Simulation summary

According to r2SCAN-D4//ωB97X-D3(BJ), the gas-phase ion-pair formation e⁻ + GeMe3(OtBu) → GeMe2(OtBu)⁺ + CH3⁻ + e⁻ (remark: not checked against measurements) has a thermochemical onset at 0 K of 9.39 eV.

At the ωB97M-V//ωB97X-D3(BJ) level, the gas-phase DEA channel RuCl(NH2) + e⁻ → RuCl + NH2⁻ (remark: not checked against measurements) shows a thermochemical onset at 0 K of 2.24 eV.

According to r2SCAN-D4//ωB97X-D3(BJ), the process e⁻ + W(NO) → W⁻ + NO (DEA, gas phase) (remark: not checked against measurements; a ground state's spin is unsure) has a thermochemical onset at 0 K of 2.66 eV.

According to ωB97M-V//ωB97X-D3(BJ), the gas-phase dissociative ionization e⁻ + WO2(NEtMe)2 → WO(NEtMe)2⁺ + O + 2 e⁻ (remark: not checked against measurements) has a thermochemical onset at 0 K of 13.37 eV.